Cu2LaZn2 (space group I4/mmm, No. 139), neutral antisite zinc on the lanthanum sublattice (ZnLa), relative to the pure elements, supercell of 25 atoms by r2SCAN+D3(BJ) → formation energy 2.71 eV
ordered CaAuP0.5Sb0.5 (11-20) surface (space group P3m1, No. 156), film thickness 8.9 Å by rev-vdW-DF2 → EA 3.46 eV
Pt5SSe5Te4 (space group P3m1), Sb substituting for Se (site 4 of 5), 1 in 15 by r2SCAN+D3(BJ) → DOS within ~0.4 eV of E_F 0.322 states/eV per atom
GeNb5 (010) surface (space group Cmmm, No. 65), film thickness 13.5 Å by vdW-DF (remark: doubtful: it includes the strain energy of another functional's geometry) → surface formation energy 2.50 J m-2
2H-NbSe2, chromium at the niobium position (CrNb), site fraction 1/8 by v2-sregTM → DOS within ~0.4 eV of E_F 0.572 states/eV per atom, spin polarisation near the Fermi level -11.86 %, total magnetic moment per cell 2.691 μB, highest spin moment of any atom 2.429 μB
In2GaP2Sb (space group Cm) by PET-OMAD-S (machine-learned potential) → volume per atom 26.2 A^3/atom
Pt2Pd2Ni5 (space group C2/m) by EAM (force field) (remark: without LO-TO splitting) → ω_max(Γ) 249 cm⁻¹
C2CuNZr4 (space group R-3m, No. 166), neutral antisite copper on the nitrogen sublattice (CuN), relative to the pure elements, supercell of 32 atoms by GGA-PBEsol → formation energy 5.36 eV
AgZr5 (space group P4/mmm, No. 123), neutral antisite zirconium on the silver sublattice (ZrAg), simulation box of 24 atoms by mBEEF → DOS within ~0.4 eV of E_F 1.225 states/eV per atom
NiSb2Ti3Zr3 (space group P31m, No. 157), vanadium at the titanium position, site fraction 1/9 by vdW-DF2 (remark: doubtful: it includes the strain energy of another functional's geometry) → substitutional energy 0.60 eV
Hg4Se3Te3Zn2 (space group Pm, No. 6), gallium at the mercury position (GaHg) (site 4 of 4), site fraction 1/8 by r²SCAN → unit-cell edge length a 7.601 Å, cell parameter along the b axis 4.374 Å, c 10.76 Å, average distance from the dopant site to its 4 nearest neighbors 2.652 Å, ΔV/V (per-atom volumes) -0.645 %
C2N2Ti3V (space group P4/mmm, No. 123), neutral titanium vacancy defect (Va_Ti) (next to 4 C and 2 N), simulation box of 32 atoms by BLYP → DOS within ~0.4 eV of E_F 0.431 states/eV per atom